formula	space group	system	functional	remark	result	observed
BiSbSe2I2	P21/m, no. 11	freestanding sheet, 2 layers	PBE+D3(BJ)	-	directionally averaged hole effective mass (harmonic mean) 2.486 m_e	-
indium metal (In)	P63/mmc, no. 194	-	WC	-	computed E_gap 0.00 eV	In (phase not stated): band gap = 0 eV (a metal, no gap)
HfSSe	P3m1, no. 156	neutral vacant S site (Va_S) (site 1 of 4), 36-atom cell	optB88-vdW	-	computed highest occupied to lowest unoccupied eigenvalue gap 0.000 eV	-
2H-carborundum (10-10) surface	P63mc, no. 186	10.7 Å film, hydrogen-capped	GLLB-SC	-	computed minimum direct energy gap 4.751 eV	bulk SiC (cubic, F-43m): smallest direct gap = 6.0 eV (300 K)
ordered HfSnS1.5Te1.5Se	Pm, no. 6	-	revPBE	doubtful: it includes the strain energy of another functional's geometry	ΔH_mix relative to Hf2Sn2S3Se5 (Pm) and Hf2Sn2S3Te5 (Pm) 5.983 meV/atom	-
SrCaTi2O6	I-42m	(100) surface, 10.8 Å film	GGA-PBEsol	-	average distance from each atom to its closest neighbor 1.977 angstrom; slab thickness between the outermost nuclei 10.05 angstrom; min. internuclear distance 1.764 angstrom	-
BiGaO3 (11-20) surface	R3c, no. 161	11.0 Å film	GGA-PBEsol	-	surface formation energy 1.04 J m⁻²	-
Ga3AlP2As2	Cm	(010) surface, 3.9 Å film	GGA-PBE	doubtful: it includes the strain energy of another functional's geometry	surface formation energy 0.52 J m⁻²	-